Computed values

Q: What does HSE give for the (100) surface of HfGaAl (space group P4/nmm) (9.6 Å film)?
A: The work function is 4.24 eV.

Task: estimate the LDA result for a two-dimensional (2D) nanosheet of Pt3Se7TaTe (space group Pm, no. 6) (2-layer-thick film) (remark: doubtful).
Answer: work function 4.95 eV

Task: estimate the HSE result for a (1 0 1)-oriented FeIr2Ti3 surface (space group P4/mmm, no. 123) (8.4 Å thick).
Answer: work function 3.54 eV

Q: What does r2SCAN+rVV10 give for the (001) surface of CrNi2 (space group I4/mmm) (16.0 Å film)?
A: The work function is 4.51 eV.

Task: estimate the r²SCAN result for a (1 1 0)-oriented AlFeGa surface (space group I4mm, no. 107) (10.7 Å thick).
Answer: work function 4.45 eV

Q: What does HSE give for the (001) surface of VMo11 (space group Immm) (19.8 Å film)?
A: The work function is 4.60 eV.

Task: estimate the HSE result for the (11-20) surface of MgYPt4Al2 (space group R-3m) (6.4 Å film).
Answer: work function 4.19 eV

Task: estimate the LDA result for a (1 0 0)-oriented Co7IrNi2 surface (space group C2/m, no. 12) (6.2 Å thick).
Answer: work function 4.29 eV

Q: What does GGA-PBEsol give for a (11-20)-oriented CoRuSi2Ta2 surface (space group R-3m, no. 166) (5.9 Å thick)?
A: The work function is 4.52 eV.

Task: estimate the r²SCAN result for a (1 0 0)-oriented Cu8Ge surface (space group I4/mmm, no. 139) (7.6 Å thick).
Answer: work function 4.50 eV

Task: estimate the LDA result for the (110) surface of MoPt2 (space group Immm) (13.5 Å film).
Answer: work function 5.54 eV

Task: estimate the vdW-DF3-opt2 result for the (010) surface of NbWMo2 (space group Immm) (9.0 Å film).
Answer: work function 4.79 eV

Task: estimate the HSE result for a neutral Hf-site vacancy in a sheet of HfS2Se2V (supercell of 36 atoms) (remark: doubtful).
Answer: work function 6.13 eV

Task: estimate the r²SCAN result for a (1 1 0)-oriented CuNiTe surface (space group F-43m, no. 216) (6.1 Å thick).
Answer: work function 4.84 eV

Task: estimate the HSE result for the (001) surface of IrRh2 (space group I41/amd) (11.4 Å film).
Answer: work function 5.52 eV

Task: estimate the r²SCAN result for a slab cut parallel to the (11-20) plane of AsAuCa (thickness: approx. 11 Å, indexing: ordered cell, substitution: P for outermost As).
Answer: work function 3.86 eV

Q: What does HSE give for a (1 1 0)-oriented Pd2SrZr surface (space group P4/mmm, no. 123) (4.8 Å thick)?
A: The work function is 2.84 eV.

Task: estimate the GGA-PBEsol result for the (11-20) surface of CaMg6Y2 (space group P6/mmm) (13.5 Å film).
Answer: work function 3.77 eV

Task: estimate the r2SCAN+rVV10 result for the (110) surface of Ni3InAl2 (space group P4/mmm) (6.2 Å film).
Answer: work function 4.79 eV

Q: What does HSE give for a (0 0 1)-oriented O6Ta2Ti surface (space group P42/mnm, no. 136) (17.8 Å thick)?
A: The work function is 3.49 eV.

Task: estimate the MGGAC result for a (1 0 0)-oriented FeLaRuSi2 surface (space group I-4m2, no. 119) (8.2 Å thick).
Answer: work function 4.00 eV

Task: estimate the HSE result for a (1 1 0)-oriented CrMoV2 surface (space group Fm-3m, no. 225) (10.5 Å thick).
Answer: work function 4.75 eV

Q: What does HSE give for the (0001) surface of In2Te (space group P-3m1) (22.1 Å film)?
A: The work function is 3.60 eV.

Q: What does r²SCAN give for a (1 0 0)-oriented SrZn3 surface (space group C2/m, no. 12) (10.6 Å thick)?
A: The work function is 2.89 eV.